Relaxed structures from a DFT study of N on O's site near the interface of SiO2 on Si(001)

They can include metastable forms and reference structures, such as a clean host or a free molecule. Learned potentials proposed many of the starting structures, and made any amorphous part.

A periodic cell (H12NO171Si332, charge -1), relaxed in HSE06:
516
Lattice="12.1738 12.1738 0 -12.1738 12.1738 0 -0.3008 0.1299 29.8115" pbc="T T T"
O 0.97 8.327 0.04
O 0.969 20.506 0.043
O 5.962 6.116 0.14
Si -2.811 11.253 0.137
Si 9.369 11.262 0.139
O 5.983 18.259 0.139
O -8.365 13.543 0.275
O 3.822 13.551 0.259
Si 2.467 8.944 0.43
Si 2.461 21.136 0.431
O -1.774 10.072 0.509
O -1.731 22.303 0.529
Si -9.899 13.103 0.576
Si 2.268 13.1 0.576
Si -6.845 14.145 0.633
Si 4.498 5.531 0.658
Si -4.706 6.637 0.705
Si -0.445 7.681 0.662
Si -5.062 10.599 0.668
Si 7.132 10.562 0.662
Si 5.301 14.088 0.728
Si 4.493 17.738 0.654
Si -4.709 18.783 0.685
Si -0.447 19.862 0.666
Si -0.262 3.908 0.783
Si -0.255 16.09 0.771
Si -2.61 3.303 0.937
Si -2.594 15.442 0.86
O 9.852 12.516 1.018
O -2.268 12.453 1.059
Si -9.85 10.987 1.715
Si 2.324 10.98 1.705
Si 3.524 7.326 1.838
Si 3.521 19.52 1.843
Si -1.272 9.431 1.948
Si -6.085 12.296 1.93
Si 1.119 2.431 1.989
Si -0.069 5.875 2.016
Si -4.97 8.612 1.954
Si 7.215 8.58 1.955
Si 6.119 12.246 1.953
Si 1.119 14.612 1.981
Si -3.762 17.108 2.021
Si -0.073 18.051 2.015
Si -1.258 21.616 1.96
Si -3.757 4.984 2.068
Si -7.366 15.882 2.085
Si 4.826 15.915 2.083
Si -2.522 13.575 2.221
Si 9.655 13.579 2.246
Si 0.513 10.42 3.182
Si -7.989 11.565 3.164
Si 4.175 11.557 3.166
Si 0.525 22.59 3.195
Si 2.916 3.159 3.346
Si 1.77 6.647 3.283
Si -6.846 8.018 3.259
Si 5.327 8.006 3.252
Si 2.926 15.317 3.333
Si 1.767 18.821 3.279
Si -1.922 5.564 3.415
Si -3.137 9.098 3.358
Si 9.041 9.094 3.354
Si -4.382 12.864 3.436
Si -5.541 16.453 3.405
Si 6.643 16.466 3.429
Si -1.945 17.724 3.388
Si -0.594 1.781 3.471
Si 7.804 12.862 3.461
Si -0.604 13.962 3.461
Si 5.998 6.172 4.644
Si 1.124 8.553 4.558
Si -7.428 9.811 4.646
Si 4.754 9.799 4.641
Si -8.632 13.4 4.572
Si 3.548 13.396 4.575
Si 1.13 20.723 4.567
Si -1.299 3.68 4.71
Si 2.354 4.924 4.75
Si -6.184 6.186 4.656
Si -3.735 10.975 4.68
Si 8.442 10.961 4.69
Si -0.055 12.116 4.734
Si -1.302 15.859 4.7
Si 2.366 17.095 4.737
Si -0.049 24.284 4.745
Si -2.523 7.35 4.783
Si -4.97 14.66 4.789
Si 7.202 14.661 4.804
Si -2.524 19.511 4.771
Si 4.204 5.532 6.045
Si -0.651 7.977 6.035
Si 2.93 9.157 5.983
Si -5.581 10.373 6.02
Si 6.592 10.368 6.024
Si -10.391 12.789 6.03
Si 1.777 12.786 6.023
Si -6.842 14.012 6.022
Si 5.33 14.01 6.033
Si -0.654 20.142 6.029
Si 2.932 21.331 5.991
Si -3.111 3.076 6.091
Si 0.513 4.313 6.067
Si -4.377 6.739 6.074
Si -1.917 11.559 6.058
Si 10.26 11.557 6.063
Si -3.113 15.249 6.082
Si 0.517 16.483 6.052
Si 4.201 17.707 6.052
Si -4.378 18.911 6.067
Si 1.139 2.458 7.376
Si -3.749 4.906 7.423
Si -0.081 6.141 7.404
Si 3.567 7.353 7.383
Si -4.973 8.565 7.417
Si 7.202 8.559 7.417
Si -1.298 9.761 7.427
Si -9.819 10.97 7.39
Si 2.355 10.969 7.384
Si -6.192 12.201 7.381
Si 5.984 12.197 7.386
Si -2.508 13.408 7.401
Si 9.666 13.405 7.406
Si 1.139 14.632 7.37
Si -7.398 15.851 7.383
Si 4.773 15.853 7.389
Si -3.747 17.078 7.416
Si -0.075 18.309 7.398
Si 3.565 19.529 7.391
Si -1.297 21.927 7.426
Si -0.683 1.861 8.748
Si 2.955 3.081 8.741
Si 4.168 11.576 8.75
Si -4.355 12.815 8.733
Si 7.82 12.813 8.738
Si -0.683 14.034 8.743
Si 2.951 15.253 8.741
Si -1.909 5.526 8.757
Si 1.751 6.728 8.75
Si -6.787 7.94 8.774
Si 5.385 7.939 8.772
Si -3.135 9.146 8.776
Si 0.529 10.397 8.761
Si -8.003 11.578 8.75
Si -5.576 16.447 8.757
Si 6.596 16.447 8.763
Si -1.907 17.696 8.75
Si 1.749 18.9 8.753
Si -3.135 21.318 8.776
Si 0.527 22.57 8.761
Si -1.281 3.695 10.108
Si 2.369 4.9 10.11
Si -2.544 7.308 10.139
Si 1.12 8.55 10.091
Si -7.393 9.77 10.116
Si 4.781 9.768 10.115
Si -3.743 11.001 10.098
Si 8.432 10.998 10.1
Si -12.254 12.23 10.117
Si -0.078 12.231 10.114
Si -8.616 13.423 10.091
Si 3.558 13.422 10.091
Si -4.945 14.635 10.111
Si 7.229 14.634 10.114
Si -1.28 15.868 10.105
Si 2.368 17.073 10.112
Si -6.19 18.266 10.13
Si 5.984 18.268 10.134
Si -2.54 19.478 10.134
Si 1.119 20.724 10.092
Si 2.944 9.139 11.439
Si -6.786 14.022 11.442
Si 5.387 14.021 11.443
Si 2.944 21.314 11.438
Si -3.115 3.104 11.464
Si 0.565 4.276 11.469
Si 4.166 5.495 11.515
Si -4.364 6.677 11.509
Si -0.699 7.928 11.453
Si -5.567 10.399 11.457
Si 6.606 10.398 11.457
Si -1.919 11.629 11.45
Si 10.255 11.629 11.454
Si -10.432 12.838 11.478
Si 1.742 12.837 11.478
Si -3.116 15.278 11.461
Si 0.563 16.449 11.469
Si 4.165 17.669 11.516
Si -4.363 18.85 11.504
Si -0.699 20.102 11.453
Si -0.038 6.102 12.801
Si 3.527 7.347 12.845
Si 7.184 8.548 12.777
Si -4.991 8.551 12.778
Si -1.345 9.769 12.758
Si -9.846 10.964 12.76
Si 2.327 10.962 12.76
Si -6.18 12.227 12.821
Si 5.994 12.225 12.822
Si -2.498 13.473 12.814
Si 9.676 13.473 12.817
Si -7.373 15.813 12.844
Si 4.802 15.812 12.844
Si -0.038 18.277 12.8
Si 3.527 19.522 12.844
Si -1.345 21.943 12.76
Si 1.182 2.485 12.889
Si -3.732 4.862 12.916
Si 1.183 14.657 12.887
Si -3.733 17.036 12.913
Si -3.188 9.201 14.105
Si 8.985 9.2 14.105
Si 0.497 10.323 14.08
Si -8.037 11.557 14.118
Si 4.137 11.555 14.117
Si 0.498 22.498 14.08
Si -0.682 1.902 14.206
Si -1.82 5.509 14.177
Si 1.733 6.695 14.238
Si -6.805 7.981 14.152
Si 5.37 7.978 14.152
Si -4.349 12.925 14.152
Si 7.824 12.925 14.155
Si -0.681 14.075 14.202
Si -1.821 17.685 14.174
Si 1.733 18.87 14.236
Si -9.127 15.187 14.283
Si 3.047 15.186 14.281
Si -5.602 16.398 14.273
Si 6.572 16.396 14.274
Si -2.457 7.404 15.415
Si -3.805 11.068 15.423
Si 8.369 11.067 15.423
Si -0.102 12.15 15.408
Si -2.46 19.578 15.416
Si -0.101 24.325 15.41
Si -6.2 6.166 15.475
Si 1.051 8.543 15.546
Si -7.403 9.787 15.529
Si 4.771 9.784 15.528
Si -6.201 18.339 15.48
Si 1.052 20.718 15.545
Si -1.253 3.711 15.63
Si 2.499 4.895 15.594
Si -8.584 13.273 15.618
Si 3.589 13.271 15.617
Si -1.251 15.887 15.623
Si 2.501 17.069 15.59
Si -5.032 14.565 15.74
Si 7.141 14.564 15.745
Si -4.233 6.597 16.632
Si -4.233 18.769 16.638
Si -1.893 11.431 16.709
Si 10.28 11.43 16.709
Si 2.835 9.35 16.804
Si -9.34 9.352 16.802
Si -5.736 10.929 16.756
Si 6.437 10.925 16.754
Si -10.397 12.272 16.796
Si 1.775 12.269 16.792
Si -3.292 3.56 16.877
Si 0.683 4.316 16.922
Si -0.925 8.455 16.867
Si -3.288 15.732 16.867
Si 0.685 16.49 16.917
Si -0.924 20.629 16.866
Si 4.304 5.574 17.004
Si -6.642 13.216 16.993
Si 5.53 13.211 16.992
Si 4.306 17.747 16.999
O -3.885 5.071 17.106
O -3.881 17.242 17.106
O -1.437 9.95 17.234
O -1.437 22.123 17.234
O -9.851 10.816 17.305
O 2.325 10.816 17.303
O 0.395 5.763 17.606
O 0.403 17.937 17.603
H -7.383 16.519 17.699
H 4.792 16.52 17.698
O -4.324 7.634 17.887
H -2.137 12.31 17.883
H 10.036 12.309 17.883
O -4.327 19.802 17.897
O 3.083 8.418 18.142
O -5.293 10.16 18.149
O 6.878 10.155 18.147
O 3.083 20.592 18.139
O 1.059 3.335 18.171
O -10.902 12.931 18.195
O 1.268 12.928 18.19
O 1.061 15.506 18.163
O -2.964 3.114 18.419
O -0.834 7.834 18.373
O -2.948 15.279 18.403
O -0.832 20.006 18.37
Si 4.152 7.298 18.646
Si 4.156 19.473 18.637
Si -0.475 6.34 18.834
Si -5.14 8.683 18.794
Si 7.031 8.681 18.8
Si -0.469 18.513 18.831
O -6.626 8.072 18.942
Si 1.591 2.084 19.039
O -1.814 5.467 18.981
O 5.545 8.071 18.952
Si 1.59 14.255 19.033
O -1.805 17.636 18.976
Si -7.566 13.502 19.21
Si 4.606 13.495 19.209
O 3.2 14.346 19.233
O -8.973 14.352 19.237
Si -2.512 4.148 19.59
Si -2.508 16.316 19.576
O -7.858 12.012 19.817
O 4.317 12.008 19.827
O 3.725 6.719 20.126
O 3.734 18.893 20.118
O 0.396 6.329 20.171
O -4.336 8.83 20.182
O 7.836 8.841 20.187
O -6.539 14.279 20.193
O 5.632 14.277 20.188
O 0.403 18.507 20.168
O 0.783 1.975 20.437
O 0.784 14.149 20.43
O -3.777 16.803 20.416
O -1.413 3.403 20.469
O -3.766 4.638 20.452
O -1.417 15.574 20.465
H -10.042 11.003 20.623
H 2.135 10.997 20.636
O -6.098 17.902 20.789
O 6.089 17.919 20.798
H 2.447 20.088 21.04
H 2.409 7.943 21.067
O -3.451 11.144 21.126
O 8.694 11.168 21.127
Si -8.71 11.392 21.078
Si 3.468 11.387 21.089
O -1.581 13.043 21.132
O 10.589 13.047 21.142
O -4.17 13.634 21.108
O 8.007 13.661 21.108
Si -0.638 2.196 21.174
Si -0.638 14.368 21.168
Si 4.71 6.354 21.385
Si 4.714 18.536 21.383
Si -4.904 4.928 21.533
Si -4.049 9.696 21.519
Si 8.122 9.709 21.521
Si -5.621 14.197 21.522
Si 6.547 14.203 21.518
Si -4.899 17.098 21.513
Si 0.536 6.954 21.649
Si 0.553 19.151 21.638
O 1.702 8.063 21.706
O -7.955 10.11 21.706
O 4.222 10.108 21.723
Si -3.053 12.605 21.663
Si 9.112 12.622 21.667
O 1.752 20.224 21.689
O -0.81 19.906 22.026
O -0.851 7.653 22.058
O -5.448 15.695 22.102
O 6.703 15.699 22.104
O -7.127 7.702 22.204
O 5.053 7.696 22.201
O -8.818 12.532 22.222
O 3.357 12.53 22.232
O 4.014 5.234 22.31
O -5.446 9.803 22.306
O 6.732 9.796 22.323
O 4.014 17.406 22.294
O -2.976 9.02 22.494
O -2.956 21.233 22.487
O 0.806 5.698 22.627
Si 5.246 9.245 22.613
Si -6.931 9.256 22.602
O 0.78 17.9 22.634
O -0.4 2.663 22.701
O -6.314 13.261 22.655
O 5.863 13.26 22.65
O -0.392 14.839 22.692
O -4.38 18.014 22.739
O -4.404 5.82 22.786
O -2.208 4.574 23.208
Si -1.787 8.235 23.22
Si -7.838 13.319 23.23
Si 4.342 13.318 23.233
O -8.278 14.864 23.174
O 3.902 14.864 23.184
O -2.2 16.746 23.182
Si -1.759 20.445 23.198
O -3.109 12.678 23.276
O 9.048 12.702 23.282
Si 3.886 4.238 23.581
Si 3.878 16.417 23.569
Si -1.165 3.518 23.843
Si -1.17 15.688 23.831
Si -3.2 17.84 23.834
Si -3.221 5.645 23.875
O -2.402 19.222 24.039
O -2.444 7.037 24.094
Si 1.091 5.322 24.162
O -0.902 9.149 24.222
O -7.166 9.424 24.201
O 5.008 9.397 24.212
Si 1.076 17.501 24.16
O -0.89 21.346 24.228
O 2.466 4.515 24.278
O 2.455 16.696 24.257
O -0.817 12.438 24.448
O 11.313 12.422 24.486
Si -2.285 13.097 24.595
Si 9.863 13.114 24.607
O -2.06 2.528 24.745
O -0.078 4.338 24.709
O -7.935 12.64 24.701
O 4.261 12.641 24.707
O -2.064 14.691 24.724
O -0.085 16.507 24.703
O -7.121 16.687 24.667
O 5.04 16.71 24.66
O 1.157 6.68 25.014
O -10.472 12.001 24.987
O 1.728 11.987 24.989
O 1.153 18.845 25.032
O 4.832 7.032 25.179
O -3.755 17.352 25.247
O 4.811 19.239 25.16
O -3.77 5.112 25.287
Si -6.73 8.517 25.477
Si 5.45 8.488 25.486
O -5.11 8.507 25.641
O 7.072 8.497 25.646
Si -11.944 12.161 25.636
Si 0.246 12.156 25.614
Si -0.988 9.371 25.835
Si -9.085 12.285 25.787
Si 3.109 12.276 25.79
Si -0.99 21.553 25.84
Si 4.974 5.584 25.882
O -3.017 12.57 25.903
O 9.08 12.639 25.913
Si 4.945 17.794 25.859
O -2.573 9.394 26.116
O -2.579 21.589 26.112
O -0.24 10.748 26.284
O -0.243 22.923 26.31
Si 1.142 7.373 26.471
O 2.277 8.524 26.51
Si 1.129 19.548 26.482
O 2.268 20.693 26.522
O 0.321 1.309 26.603
O -0.284 8.134 26.624
Si -4.087 9.278 26.647
Si 8.084 9.275 26.649
O 0.342 13.476 26.589
O -0.297 20.308 26.628
O -8.869 11.005 26.741
Si -4.368 17.242 26.735
O 6.281 17.903 26.744
Si -4.42 5.076 26.76
O 3.696 5.211 26.773
O -4.677 10.77 26.824
O 7.478 10.769 26.819
O 3.336 11.003 26.75
O -9.267 13.565 26.762
O 2.929 13.562 26.764
O 3.68 17.403 26.76
O -5.862 17.862 26.756
O -7.359 8.989 26.894
O 4.824 8.972 26.902
O -4.542 15.714 27.133
Si -3.85 12.118 27.197
Si 8.299 12.107 27.202
O 7.465 15.733 27.213
Si -8.854 9.486 27.276
Si 3.331 9.477 27.276
Si -10.61 14.099 27.497
Si 1.574 14.095 27.484
O 1.751 3.546 27.642
O 1.409 6.196 27.564
O 1.766 15.717 27.633
O 1.397 18.373 27.584
O -4.829 13.249 27.72
O -3.419 18.106 27.736
Si 2.498 4.995 27.822
O -3.454 5.888 27.778
O 7.299 13.222 27.78
Si 2.489 17.176 27.817
O -3.998 8.48 28.047
O -3.993 20.684 28.065
O -2.83 11.715 28.389
O 9.331 11.725 28.383
Si -4.861 14.738 28.411
Si 7.296 14.698 28.434
Si -3.435 7.161 28.814
Si -3.434 19.341 28.803
O -9.166 9.39 28.863
O 3.009 9.384 28.861
O -10.909 13.392 28.923
O 1.288 13.391 28.913
H -0.17 4.271 29.183
H -6.134 10.48 29.234
H 6.043 10.486 29.231
H -0.125 16.465 29.184
O 3.152 5.189 29.287
O 5.901 14.766 29.268
N -6.237 14.941 29.266
O -3.465 14.973 29.271
O 3.181 17.348 29.273
O -1.906 7.415 29.352
O 8.558 15.005 29.384
O -1.913 19.614 29.36
